Calculated properties

[WC] β-magnesium molybdate, vanadium atom occupying a Mo lattice site (site 2 of 2), 1 out of 4: total spin moment m_s of the cell = 1 μ_B, largest atomic spin magnetic moment = 0.423 μ_B
[MS-PBEl] silver tetraiodozincate (Pmn21), Fe atom occupying a Zn lattice site (Fe_{Zn}), 1 out of 4: total spin moment m_s of the cell = 4.001 μ_B, largest atomic spin magnetic moment = 3.445 μ_B
[GGA-PBEsol] strontium hafnate (Cmcm), Gd atom occupying a Sr lattice site (Gd_{Sr}) (4-fold site), 1 out of 8 (remark: doubtful): total spin moment m_s of the cell = 6.655 μ_B, largest atomic spin magnetic moment = 6.534 μ_B
[r²SCAN] La2Si2O7 (C2/m), F substituting for O (site 1 of 3), 1 in 21: total spin moment m_s of the cell = 1 μ_B, largest atomic spin magnetic moment = 0.126 μ_B
[mBJ] nickel stannate (R3c), Cu atom occupying a Ni lattice site (Cu_{Ni}), 1 out of 8: total spin moment m_s of the cell = 1 μ_B, largest atomic spin magnetic moment = 1.775 μ_B
[TASK] Cd4HgZn2S7 (Cm), Sb atom occupying a S lattice site (Sb_{S}) (site 3 of 7), 1 out of 21: total spin moment m_s of the cell = 1 μ_B, largest atomic spin magnetic moment = 0.289 μ_B
[r2SCAN+rVV10] BiTaO4 (P-1), Ni substituting for Bi (site 2 of 2), 12.5% Ni: total spin moment m_s of the cell = 1 μ_B, largest atomic spin magnetic moment = 0.775 μ_B
[r2SCAN+rVV10] In3Se4 (R-3m), Mo atom occupying an In lattice site (Mo_{In}) (6-fold site), 1 out of 12 (remark: doubtful): total spin moment m_s of the cell = 2.889 μ_B
[GGA-PBEsol] stannite-type Cu2CdSnTe4, Mn atom occupying a Cu lattice site (Mn_{Cu}), 10% Mn-doped (remark: doubtful: the moment doesn't fit the electron count, so bands are partly filled on this k-mesh): total spin moment m_s of the cell = 4.75 μ_B, largest atomic spin magnetic moment = 4.088 μ_B
[GGA-PBEsol] Ca5Ge3O11 (P-1), Ga atom occupying a Ge lattice site (Ga_{Ge}) (site 2 of 3), 1 out of 6: total spin moment m_s of the cell = 1 μ_B, largest atomic spin magnetic moment = 0.281 μ_B
[HSE] Ga4Al3As6Sb (R3m), Ge substituting for Ga (site 1 of 4), 1 in 12 (remark: doubtful): total spin moment m_s of the cell = 0.500 μ_B, largest atomic spin magnetic moment = 0.054 μ_B
[GGA-PBEsol] SnGeSeTe (R3m), neutral Te-on-Sn antisite defect (Te_{Sn}), supercell of 28 atoms (remark: doubtful): total spin moment m_s of the cell = 0.402 μ_B, largest atomic spin magnetic moment = 0.081 μ_B
[TASK] lanthanum vanadate (I41/a), Cl atom occupying an O lattice site (Cl_{O}), 12.5% Cl-doped: total spin moment m_s of the cell = 1 μ_B, largest atomic spin magnetic moment = 1.041 μ_B
[r2SCAN+rVV10] Rb2Mn3S4 (Ibam), neutral O in an interstitial position (O_{i}), supercell of 36 atoms (remark: not the ground state): total spin moment m_s of the cell = 60 μ_B, largest atomic spin magnetic moment = 4.411 μ_B
[GGA-PBEsol] CoPt3Ni2 (C2/m), neutral Ni-site vacancy (V_{Ni}) (site 3 of 3), supercell of 36 atoms (remark: doubtful): total spin moment m_s of the cell = 25.4 μ_B
[r²SCAN] LaAlTa2O8 (Cm), neutral Ta-site vacancy (V_{Ta}) (site 2 of 2), supercell of 48 atoms: total spin moment m_s of the cell = 1 μ_B, largest atomic spin magnetic moment = 0.517 μ_B